According to GGA-PBEsol, Mg substituting for Hf in Hf2Ge (I4/mcm) (1 in 16) has a density of states within about 0.4 eV of the Fermi energy of 0.551 states/eV per atom.
According to r2SCAN meta-GGA, a neutral native ruthenium interstitial in La2RuSi (R3m, #160) (28-atom simulation cell) (remark: doubtful: the average over energy may be far from the value at the Fermi level itself, and can even change the other way) has a density of states within about 0.4 eV of the Fermi energy of 0.914 states/eV per atom.